{"compound": "Rh4NiCu5", "space_group": "P3m1, #156", "system": "(0001)-plane biaxial strain: +1%, cell clamped out of plane", "method": "HSE06 hybrid DFT", "net moment [μB per atom]": 0.21}
{"compound": "IrTl2BiO8", "space_group": "Cmmm, #65", "method": "AM05", "net moment [μB per atom]": 0.10}
{"compound": "FeB-type MnB", "space_group": "Pnma", "system": "+0.75% biaxial strain in the (010) plane", "method": "DFT-LDA", "net moment [μB per atom]": 0.87, "lab value": "unstrained MnB (Pnma): saturation moment per atom 0.96 μB"}
{"compound": "TaMn4PtC2", "space_group": "Immm, #71", "method": "GGA-PBEsol", "net moment [μB per atom]": 0.13}
{"compound": "MnN2Se2", "space_group": "P-3m1, #164", "system": "biaxial ε_∥ = -1.5%, (0001) plane", "method": "rev-vdW-DF2", "net moment [μB per atom]": 0.53}
{"compound": "Rb2MnBr4", "space_group": "Fmmm, #69", "system": "uniaxial [001] strain of -2%", "method": "optPBE-vdW", "net moment [μB per atom]": 0.00}
{"compound": "MnNi6Zn", "space_group": "P4/mmm, #123", "method": "GGA-PBEsol", "net moment [μB per atom]": 0.68}
{"compound": "MgCu2Zn3O6", "space_group": "P31m, #157", "method": "GGA-PBEsol", "net moment [μB per atom]": 0.16}
{"compound": "Ti2NbVO8", "space_group": "Pmmm, #47", "method": "r2SCAN meta-GGA", "net moment [μB per atom]": 0.14}
{"compound": "CoPtRu6Si8", "space_group": "Pm, #6", "method": "r2SCAN meta-GGA", "net moment [μB per atom]": 0.06}
{"compound": "Hf5MoCo4", "space_group": "P4/mmm, #123", "method": "r²SCAN+rVV10", "net moment [μB per atom]": 0.33}
{"compound": "Mg3MnO4", "space_group": "Pmmm, #47", "system": "biaxial ε_∥ = +1.6%, (010) plane", "method": "SCAN+rVV10", "net moment [μB per atom]": 0.00}